| Compound | Space group | System | Theory | Calculated band gap [eV] |
|---|---|---|---|---|
| Al2 C2 Ti1 W3 | P-3m1, no. 164 | P-3m1 chemical order, 0% hetero-pairs | DFT-PBE | 0.00 |
| Cl4 Cr1 Fe1 | Cm, no. 8 | - | rev-vdW-DF2 | 0.00 |
| MgHgZn6S8 | P3m1 | - | PBE0@PBE | 2.86 |
| Cu1 Ga1 Si1 | P4/nmm, no. 129 | biaxially strained by -3% in the (001) plane | WC | 0.00 |